Simulation summary

## Td-WTe2, 2D sheet, 3-layer
PBE+D3(BJ) results
cleavage energy Ecl: 0.6 J/m²

## 4H-CdI2, 2D sheet, 1-layer-thick film
LDA results
cleavage energy Ecl: 0.1 J/m²

## PdPtSTe [R3m], 2D sheet, 1-layer-thick film
r2SCAN+D3(BJ) results
cleavage energy Ecl: 0.8 J/m²

## α-GeS, 2D sheet, 1-layer-thick film
rev-vdW-DF2 results
cleavage energy Ecl: 0.5 J/m²

## VCrO2Cl2 [Pmm2], 2D sheet, 1-layer-thick film
LDA+U results
cleavage energy Ecl: 0.2 J/m²

## rhombohedral BN, 2D sheet, 4-layer
r2SCAN+rVV10 results
cleavage energy Ecl: 0.4 J/m²

## graphite (C) [P63/mmc], sheet, 5 layers
LDA results
cleavage energy Ecl: 0.2 J/m²

## ZrNI [R-3m], 2D sheet, 2-layer
PET-OMat-S+D3(BJ) (machine-learned potential) results
cleavage energy Ecl: 0.4 J/m²

## ordered MoS1.5Se0.5 [C2/m], 2D sheet, 1-layer-thick film
LDA results
cleavage energy Ecl: 0.3 J/m²

## LiOH [P4/nmm], 2D sheet, 5-layer
MACE-MPA-0+D3(BJ) (machine-learned potential) results
cleavage energy Ecl: 0.3 J/m²

## NbWS3Se [Cm], 2D sheet, 1-layer-thick film
PBE+D3(BJ) results
cleavage energy Ecl: 0.5 J/m²

## ZrSSe [P3m1], 2D sheet, 3-layer
LDA results
cleavage energy Ecl: 0.3 J/m²

## Mg3ICl5 [P31m], 2D sheet, 2-layer
LDA results
cleavage energy Ecl: 0.1 J/m²

## alpha-As, 2D sheet, 3-layer
PBE+D3(BJ) results
cleavage energy Ecl: 0.8 J/m²

## alpha-GeSe [Pnma], sheet, 4 layers
LDA results
cleavage energy Ecl: 0.5 J/m²

## 3R-WS2 [R3m], sheet, 2 layers
PBE+D3(BJ) results
cleavage energy Ecl: 0.6 J/m²

## Sb4Se3Te3 [Pm], sheet, 1 layer
PBE+D3(BJ) results
cleavage energy Ecl: 0.6 J/m²

## 3R-MoSe2, 2D sheet, 1-layer-thick film
PBE+D3(BJ) results
cleavage energy Ecl: 0.6 J/m²

## CdSnS2 [R3m], 2D sheet, 1-layer-thick film
PET-OMat-S+D3(BJ) (machine-learned potential) results
cleavage energy Ecl: 0.3 J/m²

## WMoS3Se [Cm], 2D sheet, 2-layer
PBE+D3(BJ) results
cleavage energy Ecl: 0.6 J/m²

## ordered PtSe1.5Te0.5 [P3m1], 2D sheet, 1-layer-thick film
LDA results
cleavage energy Ecl: 0.6 J/m²

## Bi3Se4 [R-3m], sheet, 1 layer
LDA results
remark: doubtful
cleavage energy Ecl: 0.4 J/m²

## WSeTe [P63mc], 2D sheet, 1-layer-thick film
PET-OMAD-S+D3(BJ) (machine-learned potential) results
cleavage energy Ecl: 1.0 J/m²

## BiSbSeTe2 [R3m], 2D sheet, 1-layer-thick film
r2SCAN+D3(BJ) results
cleavage energy Ecl: 0.3 J/m²